DFT results

Calculations on the phosphorus–tin complex (PSi–SnSi) in alpha-quartz silicon dioxide in P3_221, trigonal (spin-polarized, total moment 1 μB at charge state 0 and 0 μB at charge state -1, not the lowest-energy structure but a metastable one at charge state 0) with DD-r2SCAN yield a (0/-) defect level above the top of the valence band of 6.92 eV and a (0/-) defect level below the bottom of the conduction band of 3.66 eV.
With PBEsol with a finer k-mesh on r2SCAN+rVV10 geometries, we obtain for (001)-oriented polar orthorhombic ZrO2 (space group Pca2_1) between short-circuited (110)-oriented molybdenum electrodes (8 cation planes thick, bcc Mo strained to fit the film, abrupt single-domain model, polarization counted from cubic fluorite, with 1/2 O removed and 1/2 F added for each outermost cation at its top interface, polarized away from the top interface) (remark: not checked against measurements; includes any change in the interface's reconstruction) an energy change from the stoichiometric interface (relative to O2 and F2 at 0 K, uncorrected) of 0.49 eV per O replaced.
With r2SCAN, we obtain for substitutional Zn on the Al site at the Σ5 (310)[001] symmetric tilt grain boundary in L1₂-ordered Al3Sc (segregation site: most open Al, boundary area per solute atom = 1.06 nm²) (remark: not checked against measurements) a segregation energy relative to a substitutional site in bulk Al3Sc (negative = favorable segregation) of -0.09 eV.
Calculations on the F-43m AlP host with carbon incorporated at 3.12% of the phosphorus lattice positions (7.6×10²⁰ cm⁻³) (neutral dopants in a periodic supercell, undoped r2SCAN lattice parameters, without SOC) with r2SCAN (remark: not checked against measurements) yield a VBM shift upon doping, with host-core alignment of 0.076 eV, a spectral weight PKm(k) of the valence band edge state of 99 %, a C contribution to the valence band maximum of 2.3 %, a shift of the conduction band minimum on doping, referenced to the host atomic cores of 0.065 eV, a fraction of spectral weight preserved at the conduction band edge of 99 % and a C share of the CB edge of 0.8 %.
Calculations on the magnesium–nitrogen complex (MgSi–NC) in 4H-silicon carbide (lowest formation energy configuration for each q) with HSE06 (remark: not checked against measurements) yield a formation energy change ΔE_form of the defect in charge state 0 for a -1.5% hydrostatic change in cell volume of 93 meV, a formation energy change ΔE_form of the defect in charge state 0 for a +1.5% hydrostatic change in cell volume of -94 meV, a strain-induced shift in formation energy under -2% in-plane biaxial strain on (001), charge state q = 0 of 203 meV, a strain-induced shift in formation energy under +2% in-plane biaxial strain on (001), charge state q = 0 of -268 meV, a strain-induced shift in formation energy for the lowest-energy defect orientation, uniaxial stress along [100], -1% strain, q = 0 of -11 meV and a strain-induced shift in formation energy for the lowest-energy defect orientation, uniaxial stress along [100], +1% strain, q = 0 of -83 meV.
With r2SCAN+rVV10//rev-vdW-DF2, we obtain for the reaction Ni(tmeda)Cl2* → Ni(tmeda)Cl* + Cl* on Ni/Si-terminated NiSi(111) precovered with 5.2 Cl per nm² (1.54 nm² cell, tmeda: tetramethylethylenediamine) (remark: the same calculation in rev-vdW-DF2 missed its lab check on clean surfaces' barriers; the layer rearranges into a higher form than its reference, and a lower one may exist; the search may have missed a lower arrangement of the layer; may be bound too weakly, as this method favours another spin; it binds differently on the clean surface; the top lies below the separated reactants or products) a transition-state energy relative to that on the clean surface, both referenced to the gas phase of 1.01 eV.
Calculations on the reaction Zn(C2H5)2(g) + NH2* → NH(ZnC2H5)* + C2H6(g) (exchange with a surface group; the two bonds swap partners) at a surface Al atom on otherwise adsorbate-free AlN(10-10) (an adjacent nitrogen terminated by hydrogen, lateral cell area 1.23 nm²) with r2SCAN+rVV10 (remark: the saddle covers only a later part of the step) yield a change in the slab's outward dipole per supercell on going from the initial surface to the saddle point of 0.17 e Å.
Calculations on an interstitial osmium atom (Os_i) in titanium diboride (TiB2) in P6/mmm, hexagonal with optB86b-vdW on r2SCAN geometries (remark: not checked against measurements; may not be converged with the cell's size; it pushes an atom of B off its site) yield an Os defect formation energy (reference: elemental bulk Os) of 11.52 eV.